First-principles data

compound & symmetry & theory & remark & energy of mixing from Na3Cu3P2S8 and Na3Cu3P2Se8 in the P1 structure [meV/atom] \\
\hline
Na3Cu3P2Se7S & P1 & HSEsol & doubtful: it includes the strain energy of another functional's geometry & -0.239 \\